Calculations on Ag3In(10-10) surface in P63/mmc (10.2 Å film) with LDA (remark: doubtful: it includes the strain energy of another functional's geometry) yield a surface energy σ of 0.97 J/m^2.
With r2SCAN+D3(BJ), we obtain for As substituting for Se in In2TeSe in Cm (1 in 9) (remark: doubtful) a cell spin magnetic moment of 0.472 μ_B and a largest atomic spin magnetic moment of 0.089 μ_B.